Ti₃Ta₂Ge₃ in P6₃/mcm / r2SCAN / formation enthalpy: -0.58 eV/atom
johachidolite (CaAlB₃O₇) / r2SCAN / formation enthalpy: -2.96 eV/atom
Sr₃Fe₂O₅Cl₂ in I4/mmm / PBE / formation enthalpy: -2.19 eV/atom
Ba₂MgCl₆ in I4/mmm / r2SCAN+rVV10 / formation enthalpy: -2.71 eV/atom
MnFe2Au in P4mm / r2SCAN / formation enthalpy: -0.01 eV/atom
LaTiOsO₆ in F-43m / r2SCAN / formation enthalpy: -2.58 eV/atom
ThOsCl in P4/nmm / r2SCAN+rVV10 / formation enthalpy: -1.00 eV/atom
K2NaSb in P6/mmm / PBE / formation enthalpy: -0.36 eV/atom